Boltzmann equation in r2SCAN run on silicon finished: ratio of κL in the most conductive direction to that in the least conductive at 300 K (Boltzmann transport, r²SCAN) = 1.00, smallest eigenvalue of the κL tensor at 300 K (r2SCAN-BTE) = 159.73 W/(m K), mode-averaged phonon linewidth normalized by frequency at 300 K with the r2SCAN meta-GGA = 0.3 %, κl,avg (300 K, phonon BTE, r2SCAN) = 159.73 W/(m K) [observed: thermal conductivity 150 W/(m K) (diamond cubic, 300 K)]
Boltzmann equation in r2SCAN+rVV10 run on MgSnP2 (space group I-42d) finished: ratio of κL in the most conductive direction to that in the least conductive at 300 K (Boltzmann transport, r²SCAN) = 1.13, smallest eigenvalue of the κL tensor at 300 K (r2SCAN-BTE) = 17.92 W/(m K), mode-averaged phonon linewidth normalized by frequency at 300 K in r2SCAN with van der Waals corrections = 0.8 %, κl,avg (300 K, phonon BTE, r2SCAN) = 18.70 W/(m K)
Boltzmann equation in r2SCAN run on Fe3 O3 Se2 Sr2 (space group #55) (remark: without scattering by spins) finished: ratio of κL in the most conductive direction to that in the least conductive at 300 K (Boltzmann transport, r²SCAN) = 2.75, smallest eigenvalue of the κL tensor at 300 K (r2SCAN-BTE) = 1.33 W/(m K), r2SCAN direction-averaged lattice thermal conductivity κL at 300 K = 2.33 W/(m K)
Boltzmann equation in r2SCAN+rVV10 run on As4 Cd1 Pb2 Zn1 (space group #82) (remark: without scattering by electrons; metallic, and in good metals electrons carry most of the heat; the lattice part leaves out scattering by electrons, so may be too high) finished: ratio of κL in the most conductive direction to that in the least conductive at 300 K (Boltzmann transport, r²SCAN) = 1.10, smallest eigenvalue of the κL tensor at 300 K (r2SCAN-BTE) = 7.39 W/(m K), average lattice thermal conductivity at 300 K (r2SCAN+rVV10) = 7.89 W/(m K)